First-principles data

1. TiNb5 (space group Cmmm, orthorhombic): PBEsol Debye characteristic temperature from elastic data 257.7 K
2. ordered In1.5Ga0.5S3 (space group P1, triclinic): PET-OMat-S+D3(BJ) (machine-learned potential) Debye characteristic temperature from elastic data 236.7 K
3. Li4SnO4 (space group Cmcm, orthorhombic): MACE-MPA-0 (machine-learned potential) Debye characteristic temperature from elastic data 512.5 K
4. ordered MgHf0.25Zr0.25Ti0.5O3 (space group R3, rhombohedral): SevenNet-0+D3(BJ) (machine-learned potential) Debye characteristic temperature from elastic data 578.2 K
5. BaRh2In (space group R-3m): PBEsol Debye characteristic temperature from elastic data 218.0 K
6. BaAl3GaO7 (space group P63): HSE06 Debye characteristic temperature from elastic data 626.7 K
7. BaAu3Tl3 (space group Pmmn, orthorhombic): SevenNet-l3i5 (machine-learned potential) Debye characteristic temperature from elastic data 84.51 K
8. YSc2Hf3N6 (space group C2/m, monoclinic): PBEsol Debye characteristic temperature from elastic data 622.0 K
9. TiFeH (space group Pmma, orthorhombic): PBEsol Debye characteristic temperature from elastic data 586.4 K
10. Ca2Zn3Al (space group Cm, monoclinic): PBEsol Debye characteristic temperature from elastic data 338.3 K
11. ZrCoGa2 (space group Cmcm, orthorhombic): PBEsol Debye characteristic temperature from elastic data 412.2 K
12. LaCoC (space group P21/c, monoclinic): PBEsol Debye characteristic temperature from elastic data 327.2 K